r²SCAN gives La2GeSi2 (C2/m) an avg. Bader charge (La) of 1.36 e, an avg. Bader charge (Ge) of -0.92 e and an avg. Bader charge (Si) of -0.90 e.
r²SCAN predicts that Bi2FeSc6 (P-62m) has a worst-axis ρ_0λ of 38.7 ×10⁻¹⁶ Ω m² and a spin polarization P of the electric current of 31 %.